Computed values

Compound, System, Theory, Remark, Result
bilayer of PtSSe (Se-Pt-S from the bottom) on H-MoTe2 in AbA AbC stacking, "stacking order: bottom → top, anions: uppercase, in-plane lattices: strained to match", LDA, not checked against measurements, energy measured from the AbA BcA registry 95.18 meV per unit cell; interlayer distance between facing atomic planes 3.960 angstrom; electrostatic potential step Δφ across the slab (vacuum above minus below) -749.9 mV
"thermal ALD of ZrAl3 on Al-terminated D023-ZrAl3(110) from Zr(N(CH3)2)3Cp, then Al(N(CH3)2)3, then H2", "doses: 10 Pa for 2 s then 100 Pa for 10 s then 100 Pa for 10 s, with 5 s purges", a mean-field microkinetic model on optB88-vdW//rev-vdW-DF2 (worse than guessing on published processes), "this model missed its lab check; the model has no sink for the precursor's carbon, so any that stays limits growth; saturation is unsure, as dense layers rebuild the surface; no growth of ZrAl3, with solid AlN favoured; that may be false, as this functional puts deposition too far uphill; not yet steady", net Al growth per cycle at 300 °C 0.52 atoms/nm²; net Zr growth per cycle at 300 °C 0.00 atoms/nm²
transition state of the gas-phase ligand metathesis of WOF4 with Al(C2H5)3 yielding WO(C2H5)F3 and Al(C2H5)2F, elementary reaction 1 of 2 in the spin-singlet route, ωB97X-D3(BJ), -, imaginary-mode wavenumber (magnitude) 86 cm⁻¹; Hirshfeld partial charge summed over the first reactant's atoms 0.19 e
In-Zn-O in the amorphous phase (In:Zn at. ratio 1:3), "O atom (bonded to 3 In and 1 Zn; to 2 In and 2 Zn without the defect; 3.19 Å from the defect) at an O vacancy holding one H (charge -1; as H on metal; the missing O was bonded to 3 In and 1 Zn; nearest metals In at 1.6 Å, In at 2.0 Å, Zn at 2.3 Å, In at 2.7 Å and In at 3.6 Å)", r2SCAN, "not checked against measurements; a learned potential made the glass; it may ionize in a larger cell; metals trap two of the electrons, and in HSE06 such forms are almost never as stable as charge +1; without the cell's charged background, about 0.2 eV higher per unit of positive charge; with the core hole its sign may differ", initial-state contribution to the O 1s binding energy shift from the average over O atoms in the defect-free film -0.31 eV; initial-state O 1s core-level shift (CLS) from the same atom's binding energy in the pristine structure -0.27 eV